At the r2SCAN on HSE06 geometries level, a H_i-Ca_Hf pair in monoclinic HfO2 (charge 0, spin 1/2, about C1 symmetry, nucleus: Hf with 7 O at 2.07 to 2.16 Å, 2.07 Å from the atom with the most spin) (remark: this charge is never the stable one) shows a net spin on the atom (in its Voronoi cell) of -0.017 electrons.
At the DD-PBE0 on HSE06 geometries level, Mg on Si's site in 3C-SiC in F-43m (3C polytype, charge 0, spin 1, about C3v symmetry, nucleus: Si with 4 C at 1.84 to 1.89 Å, 1.84 Å from the atom with the most spin, mean of 3 alike) shows a net spin on the atom (in its Voronoi cell) of 0.000 electrons.